Calculations on the reaction O-[C3H9Si]* + MoO2Cl2 → O-MoOCl2(O[C3H9Si])* at a full inhibitor layer of (diethylamino)trimethylsilane (bound by SiMe3(NEt2) + H* → SiC3H9* + C4H11N; 2.8 per nm²) on amorphous SiO₂ with 4.1×10¹⁴ OH/cm² (simulation cell cross-section 1.45 nm²) with r2SCAN+rVV10 (remark: one patch of a glass that a learned potential made; the slab has a lower form) yield a TS Si···O distance, shorter reacting contact of 1.95 Å, a longer reacting Si-O distance at the transition state of 2.01 Å and a reacting Mo···O separation at the transition state of 2.13 Å.